Calculated properties

1. silicon carbide (P6<sub>3</sub>mc, No. 186), decohesion between adjacent (10-10) planes, 6H polytype, a cut that shares one atomic plane's atoms between the two sides, with Si and C outermost on both sides: PBEsol on rescaled r²SCAN geometries (remark: not checked against measurements; may be of another magnetic state; this cut was chosen for its relaxed work, and a flat one may break fewer bonds) unrelaxed cleavage energy (total for both faces) 7.68 J m-2, critical stress σ<sub>c</sub> for rigid cleavage, estimated at the r²SCAN peak-stress opening 55.4 GPa
2. nickel monosilicide (Pnma, No. 62), decohesion between adjacent (100) planes, structure type: MnP, cell edges: b < a < c, plane spacing at cut: 0.73 Å, termination: Si (both sides): r2SCAN (remark: not checked against measurements) unrelaxed cleavage energy (total for both faces) 4.90 J m-2, σ<sub>max</sub> of the rigid traction–separation curve 35.2 GPa, displacement jump at peak traction 0.6 Å, unrelaxed work of separation per bond broken 0.71 eV
3. indium arsenide (F-43m, No. 216), decohesion between adjacent (111) planes, fracture surfaces ending in In and As layers respectively, originally 2.65 Å apart: r2SCAN (remark: not checked against measurements; may depend on the slab's thickness) unrelaxed cleavage energy (total for both faces) 2.18 J m-2, unrelaxed work of separation per bond broken 2.20 eV
4. cobalt aluminide (Pm-3m, No. 221), decohesion between adjacent (111) planes, fracture surfaces ending in Al and Co layers respectively, originally 0.81 Å apart: RPBE on rescaled r²SCAN geometries (remark: not checked against measurements; alternating moments, which are left out, would lower it) unrelaxed cleavage energy (total for both faces) 5.17 J m-2, critical stress σ<sub>c</sub> for rigid cleavage, estimated at the r²SCAN peak-stress opening 31.5 GPa